Within optPBE-vdW, ordered AlP0.75As0.25 [Amm2] is found to have a formation energy of -0.68 eV per atom.